rev-vdW-DF2 predicts that N (P6₃/mmc, no. 194) (P = 1.5 GPa) (remark: doubtful: two programs disagree under rev-vdW-DF2) has a hole effective mass (harmonic mean over directions) of 2.651 m₀.
EV93 predicts that LiNbRhTl (F-43m, no. 216) has a hole effective mass (harmonic mean over directions) of 0.318 m₀.
DFT (PBEsol) predicts that AgAuAl₂O₄ (P-6m2, no. 187) has a hole effective mass (harmonic mean over directions) of 0.443 m₀.
vdW-DF3-opt1 gives BeHg3S4 (P-43m) (-1.2% biaxial strain in the (001) plane) (remark: doubtful: the gap is so narrow that the bands may be inverted) a hole effective mass (harmonic mean over directions) of 0.853 m₀.
DFT (PBEsol) gives Ba₃As₂S₈ (P-3m1, no. 164) (ε_biax = +1.5% in the (0001) plane, all other strains zero) (remark: doubtful) a hole effective mass (harmonic mean over directions) of 0.713 m₀.
r²SCAN+D3(BJ) gives C₁₂H₁₄N₂O₂Se₄ (P2₁/c, no. 14) a hole effective mass (harmonic mean over directions) of 4.823 m₀.
r2SCAN meta-GGA gives Cs₃K₂AgSb₂ (R-3m, no. 166) (biaxially strained by -2.4% in the (10-10) plane) (remark: doubtful) a hole effective mass (harmonic mean over directions) of 1.207 m₀.
HSE06 hybrid DFT gives 1:2 ordered perovskite Ba₃MgTa₂O₉ (P = 6 GPa) (remark: doubtful) a hole effective mass (harmonic mean over directions) of 1.210 m₀.
DFT (PBEsol) gives AgCdSbS₄ (I-4, no. 82) (remark: doubtful) a hole effective mass (harmonic mean over directions) of 0.427 m₀.
r2SCAN meta-GGA gives Na₄K₂I₅Cl (C2/m, no. 12) ([010], [001] shear strain component = +1.2%) a hole effective mass (harmonic mean over directions) of 0.993 m₀ and a τ of 0.076 GPa.
TM predicts that CdHfN₂ (I4₁/amd, no. 141) has a hole effective mass (harmonic mean over directions) of 0.597 m₀.
PBEsol+D3 gives RbBeSb (P6₃/mmc, no. 194) a hole effective mass (harmonic mean over directions) of 0.276 m₀, a Voigt–Reuss–Hill shear modulus of 23.57 GPa, an aggregate Young's modulus Y (VRH) of 56.91 GPa, an elastic modulus C11 of 91.19 GPa and an elastic modulus C12 of 23.85 GPa.
r²SCAN+D3(BJ) predicts that C₈H₂₁NO₄Te (P-1, no. 2) (remark: doubtful) has a hole effective mass (harmonic mean over directions) of 3.710 m₀.
DFT-LDA gives C₁₃H₆S₁₂ (P-1, no. 2) a hole effective mass (harmonic mean over directions) of 1.460 m₀.
PBEsol+D3(BJ) gives CaLi₄P₂ (R-3m, no. 166) a hole effective mass (harmonic mean over directions) of 0.407 m₀.
DFT (PBEsol) gives YScGe₂O₇ (C2, no. 5) a hole effective mass (harmonic mean over directions) of 1.886 m₀, a Voigt–Reuss–Hill shear modulus of 41.06 GPa, an aggregate Young's modulus Y (VRH) of 111.5 GPa, a Hill-averaged Poisson ratio of 0.358 and a polycrystalline P-wave velocity of 6.398 km/s.
DFT (PBEsol) predicts that BiS2 (C2/m) (at 4 GPa) (remark: doubtful) has a hole effective mass (harmonic mean over directions) of 0.304 m₀.
r2SCAN meta-GGA gives MgZrTe2 (P63/mmc) (at 2 GPa) a hole effective mass (harmonic mean over directions) of 0.613 m₀.
rVV10 predicts that C18H16N4O2 (P-1) (at 2 GPa) (remark: doubtful) has a hole effective mass (harmonic mean over directions) of 3.532 m₀.
HSE06 hybrid DFT predicts that K₂NaLaF₆ (I4/m, no. 87) (remark: doubtful) has a hole effective mass (harmonic mean over directions) of 3.942 m₀.
r²SCAN+D3(BJ) predicts that C₆H₆B₂F₂O₄ (P-1, no. 2) (remark: doubtful) has a hole effective mass (harmonic mean over directions) of 3.471 m₀.
r2SCAN meta-GGA gives Mg₄SnSe₂Te₃ (R3m, no. 160) (remark: doubtful: the gap is so narrow that the bands may be inverted) a hole effective mass (harmonic mean over directions) of 0.484 m₀.
N12 predicts that CaSbS3 (R-3) has a hole effective mass (harmonic mean over directions) of 2.005 m₀.
DFT-LDA predicts that ordered Al₀.₆₂₅Ga₀.₃₇₅N (C222, no. 21) has a hole effective mass (harmonic mean over directions) of 0.738 m₀.